First-principles data

With PBEsol, we obtain for TaNb2Ru9 (Cmmm) (+1.6% biaxial strain in the (100) plane) an electronic DOS in a window of about ±0.4 eV centered on the Fermi energy of 1.153 states/eV per atom, an energy difference ΔE with respect to the unstrained lattice of 12.13 meV/atom and an average of the two in-plane principal stresses (tension taken as positive) of 8.680 GPa.
With LDA, we obtain for MoNb2ReS8 (Pmm2) (uniaxial [100] strain of +1.6%) an electronic DOS in a window of about ±0.4 eV centered on the Fermi energy of 0.246 states/eV per atom.
Calculations on tetragonal SRO327 with optB88-vdW yield an electronic DOS in a window of about ±0.4 eV centered on the Fermi energy of 0.442 states/eV per atom, a spin polarisation of the electronic states near the Fermi level of -23.45 % and a maximum local spin moment of 1.228 μB.
Calculations on CN5TaV5 (P3m1) with LDA yield an electronic DOS in a window of about ±0.4 eV centered on the Fermi energy of 0.731 states/eV per atom.
Calculations on Te (tellurium) (Pbam) (external pressure of 4 GPa) with WC (remark: doubtful: differences from other cells or methods may come from unequal k-meshes, smearings or other settings) yield an electronic DOS in a window of about ±0.4 eV centered on the Fermi energy of 0.530 states/eV per atom.
With PBEsol, we obtain for CrHf4N6Nb (P-3m1) (uniaxial [0001] strain of +1.2%) an electronic DOS in a window of about ±0.4 eV centered on the Fermi energy of 0.316 states/eV per atom, a spin polarisation of the electronic states near the Fermi level of -7.40 %, a maximum local spin moment of 1.905 μB and a uniaxial stress (+ tensile, − compressive) of 3.365 GPa.
Calculations on RbAu4In2 (I4/mcm) with r²SCAN yield an electronic DOS in a window of about ±0.4 eV centered on the Fermi energy of 0.343 states/eV per atom.
With PBEsol, we obtain for FeNiO2 (C2/m) (-2.25% uniaxial strain along [010], other dimensions held) (remark: doubtful) an electronic DOS in a window of about ±0.4 eV centered on the Fermi energy of 0.704 states/eV per atom.
With PBE, we obtain for Co3NiSi8 (Pm-3m) ((110)-plane biaxial strain: -1.5%) (remark: doubtful) an electronic DOS in a window of about ±0.4 eV centered on the Fermi energy of 0.291 states/eV per atom.
Calculations on CaHfAl5Sb5 (Cm) (+1% biaxial strain in the (010) plane, other dimensions held) with PBE yield an electronic DOS in a window of about ±0.4 eV centered on the Fermi energy of 0.426 states/eV per atom.
Calculations on WCu5 (P6322) with PBEsol yield an electronic DOS in a window of about ±0.4 eV centered on the Fermi energy of 0.654 states/eV per atom.
With r²SCAN, we obtain for Hf5InN6 (C2/m) an electronic DOS in a window of about ±0.4 eV centered on the Fermi energy of 0.235 states/eV per atom.
With PBEsol, we obtain for MoO4Ta (P21/c) an electronic DOS in a window of about ±0.4 eV centered on the Fermi energy of 0.454 states/eV per atom.
Calculations on SnSe2 (stannic selenide) (Fd-3m) (constrained to the SnS2 lattice) with PBE (remark: doubtful) yield an electronic DOS in a window of about ±0.4 eV centered on the Fermi energy of 0.199 states/eV per atom.
Calculations on W3MoGeSi7 (Pm) (-3% biaxial strain in the (010) plane) with LAK yield an electronic DOS in a window of about ±0.4 eV centered on the Fermi energy of 0.090 states/eV per atom.
Calculations on ordered Ba0.5Ca0.5Si2 (C2221) ((010)-plane biaxial strain: +0.75%) with PBEsol yield an electronic DOS in a window of about ±0.4 eV centered on the Fermi energy of 0.237 states/eV per atom, an energy difference ΔE with respect to the unstrained lattice of 0.980 meV/atom and an average of the two in-plane principal stresses (tension taken as positive) of 0.938 GPa.
Calculations on Pt3NiSi4 (Cmc21) (-3% biaxial strain in the (001) plane) with LDA yield an electronic DOS in a window of about ±0.4 eV centered on the Fermi energy of 0.267 states/eV per atom.
With PBEsol, we obtain for CoNiSSe (P-6m2) an electronic DOS in a window of about ±0.4 eV centered on the Fermi energy of 0.861 states/eV per atom.
Calculations on C5Ge3Sn8 (Pm) (external pressure of 10 GPa) with PBEsol yield an electronic DOS in a window of about ±0.4 eV centered on the Fermi energy of 0.313 states/eV per atom.
With PBEsol, we obtain for B4CdCuH16 (Cmm2) an electronic DOS in a window of about ±0.4 eV centered on the Fermi energy of 0.147 states/eV per atom.
Calculations on Zr10SiAsSb6 (P-31m) (+2% uniaxial strain along [0001]) with WC yield an electronic DOS in a window of about ±0.4 eV centered on the Fermi energy of 0.505 states/eV per atom.
Calculations on La4Mn3CoSi4 (Pmm2) with PW91 yield an electronic DOS in a window of about ±0.4 eV centered on the Fermi energy of 0.867 states/eV per atom, a spin polarisation of the electronic states near the Fermi level of -41.66 % and a maximum local spin moment of 1.792 μB.
With LDA, we obtain for N6SnZr5 (C2/m) (constrained to the Ti5SnN6 lattice) an electronic DOS in a window of about ±0.4 eV centered on the Fermi energy of 0.251 states/eV per atom.
With WC, we obtain for AgPtRu2 (P3m1) ((0001)-plane biaxial strain: +3%) an electronic DOS in a window of about ±0.4 eV centered on the Fermi energy of 0.763 states/eV per atom.